Computed values

Crystal & Symmetry & Case & Theory & Calculated VBM–CBM gap [eV] \\
\hline
Cd1 Hg2 S5 Zn2 & Imm2 & - & LDA & 0.42 \\
Al2 Ga1 N4 Sc1 & Cm & uniaxially strained by -3% along [010] & PBEsol & 2.90 \\
NaInF4 & R-3m & - & rev-vdW-DF2 & 3.86 \\
Al1 Bi2 O6 Ti1 & R3 & - & RPBE & 0.00 \\